{"compound": "4H-SiC", "system": "Mg-for-C substitution (Mg_C), at the 2a Wyckoff position with 4 Si nearest neighbours, average distance 1.89 Å", "method": "r2SCAN meta-GGA", "nearest-neighbour Mg–C distance, charge state 0 [Å]": 2.09, "Δr(Mg) from the lattice site, q = 0 [Å]": 1.36}